DFT results

Q: What does GGA-PBE give for trigonal Ga$_{2}$Al$_{2}$N$_{3}$P [No. 156]?
A: The lattice constant a is 3.319 Å, the lattice constant c is 11.04 Å, the density is 4.198 g/cm³, the mean distance to the nearest neighbour is 1.999 Å and the shortest distance between two atoms is 1.915 Å.

Q: What does GGA-PBEsol give for a Pd dopant on a Cu site in stannite copper manganese tin sulfide (12.5% Pd doping)?
A: The density of states within about 0.4 eV of the Fermi level is 0.254 states/eV per atom, the spin polarisation near the Fermi level is 29.61 %, the net spin moment of the cell is 18.07 μB and the largest spin moment on one atom is 3.891 μB.

Measurements on bulk WS2 (3R, R3m) find a smallest direct gap of 2.06 eV (77 K, A exciton transition energy, exciton binding not added).
Q: What does optB88-vdW give for a sheet of 3R-WS2 [R3m] (1 layer)?
A: The calculated smallest direct gap is 1.927 eV.

Task: estimate the GGA-PBEsol result for W substituting for Nb in Li2TaNbO6 [R3] (1 in 4) (remark: doubtful).
Answer: largest spin moment on one atom 0.589 μB